r2SCAN+rVV10 predicts that R-3m YOF(0001) on P-3m1 SnSe2(0001) has a work of separation W_sep of 0.367 J/m², a smallest cross-interface atomic separation of 3.28 angstrom and an interface dipole barrier of 0.281 eV.

r2SCAN+rVV10 predicts that R-3m KLaO2(10-14) on P42/mnm MgH2(100), fit 2 has a work of separation W_sep of 0.476 J/m², a smallest cross-interface atomic separation of 1.93 angstrom and an interface dipole barrier of -1.41 eV.

r2SCAN+rVV10 gives CaTe (100) covered by AlSb (110) a work of separation W_sep of 0.268 J/m², a smallest cross-interface atomic separation of 2.81 angstrom and an interface dipole barrier of 0.829 eV.

r2SCAN+rVV10 gives BaZrO3 (100) covered by Cu2CdSiTe4 (001) a work of separation W_sep of 0.822 J/m², a smallest cross-interface atomic separation of 1.93 angstrom and an interface dipole barrier of 0.322 eV.

r2SCAN+rVV10 gives CoSi2 (111) covered by Cr2AlC (0001) a work of separation W_sep of 4.41 J/m², a smallest cross-interface atomic separation of 2.27 angstrom and a CPD of -0.513 eV.

r2SCAN+rVV10 gives Cu (111) covered by HfGe2 (010), fit 4 a work of separation W_sep of 2.74 J/m², a smallest cross-interface atomic separation of 2.47 angstrom and a CPD of -0.481 eV.

r2SCAN+rVV10 predicts that Fm-3m TbTe(100) on P63/mmc V2AlC(10-10) has a work of separation W_sep of 1.22 J/m², a smallest cross-interface atomic separation of 2.43 angstrom and a CPD of -1.01 eV.

r2SCAN+rVV10 gives LaOF (001) covered by Sr2TiO4 (001) a work of separation W_sep of 1.46 J/m², a smallest cross-interface atomic separation of 2.26 angstrom and an interface dipole barrier of -3.28 eV.

r2SCAN+rVV10 gives 2L-CaPS3 (remark: this method failed a lab check: work of separation) an ideal work of separation of 0.195 J/m².

r2SCAN+rVV10 gives ScPt3 (111) covered by In (101) a work of separation W_sep of 2.61 J/m², a smallest cross-interface atomic separation of 2.75 angstrom and a CPD of -0.948 eV.

r2SCAN+rVV10 gives BaHI (001) covered by MgTe (10-10) a work of separation W_sep of 0.241 J/m², a smallest cross-interface atomic separation of 3.20 angstrom and an interface dipole barrier of 0.239 eV.

r2SCAN+rVV10 predicts that Cu (100) covered by HfH2 (101), fit 3 has a work of separation W_sep of 2.66 J/m², a smallest cross-interface atomic separation of 1.72 angstrom and a CPD of -0.889 eV.

r2SCAN+rVV10 predicts that R-3m KHoS2(0001) on I-42d AgGaSe2(101) has a work of separation W_sep of 0.218 J/m², a smallest cross-interface atomic separation of 3.18 angstrom and an interface dipole barrier of -2.32 eV.

r2SCAN+rVV10 gives SiS2 (010) covered by BaO2 (001) a work of separation W_sep of 0.300 J/m², a smallest cross-interface atomic separation of 3.40 angstrom and an interface dipole barrier of 0.0330 eV.

r2SCAN+rVV10 predicts that PtTe2 (0001) covered by TiAl (001) has a work of separation W_sep of 2.40 J/m², a smallest cross-interface atomic separation of 2.63 angstrom and a CPD of 0.214 eV.

r2SCAN+rVV10 gives TaN (10-11) (P-62m) covered by ZrSi (010) a work of separation W_sep of 2.97 J/m², a smallest cross-interface atomic separation of 1.91 angstrom and a CPD of 0.486 eV.

r2SCAN+rVV10 gives MoSe2 (0001) covered by Ge (100) a work of separation W_sep of 0.462 J/m², a smallest cross-interface atomic separation of 2.76 angstrom and an interface dipole barrier of -0.0743 eV.

r2SCAN+rVV10 predicts that Nb2Se (100) covered by SrPd2 (110) has a work of separation W_sep of 2.00 J/m², a smallest cross-interface atomic separation of 2.43 angstrom and a CPD of -0.180 eV.

r2SCAN+rVV10 gives P-6m2 TaN(10-10) on P4/mmm BaNb4O6(100), fit 2 a work of separation W_sep of 3.15 J/m², a smallest cross-interface atomic separation of 2.24 angstrom and a CPD of 2.12 eV.

r2SCAN+rVV10 predicts that CaZrO3 (100) covered by GaAs (110) has a work of separation W_sep of 1.35 J/m², a smallest cross-interface atomic separation of 1.90 angstrom and an interface dipole barrier of 1.25 eV.

r2SCAN+rVV10 gives ThIr5 (0001) covered by Sm (0001) a work of separation W_sep of 5.15 J/m², a smallest cross-interface atomic separation of 2.73 angstrom and a CPD of -2.03 eV.

r2SCAN+rVV10 gives BP (110) covered by Pt2Si (112) (remark: this method failed a lab check: work of separation) a work of separation W_sep of 2.20 J/m².

r2SCAN+rVV10 predicts that Fm-3m Au(111) on Fm-3m CaF2(111) (remark: this method failed a lab check: work of separation) has a work of separation W_sep of 0.428 J/m².

r2SCAN+rVV10 predicts that TiSe2 (0001) covered by Mg (0001) has a work of separation W_sep of 0.921 J/m², a smallest cross-interface atomic separation of 2.60 angstrom and a CPD of -1.64 eV.